First-principles data

At the r2SCAN level, hexagonal FeHgSn₂ (space group P6̄m2, hexagonal) shows a mean atomic volume of 22.4 Å3/atom. At the r2SCAN level, monoclinic AlMg₃N₄Sc (space group P2₁/c, monoclinic) shows a net spin moment of 0.00 μB per atom. According to r2SCAN+rVV10, monoclinic F₄N₂NiO₂ (space group C2/m, monoclinic) has a net spin moment of 0.00 μB per atom. At the r2SCAN level, monoclinic CrGa₄N₄V₇ (space group Pm, monoclinic) shows a mean atomic volume of 11.7 Å3/atom.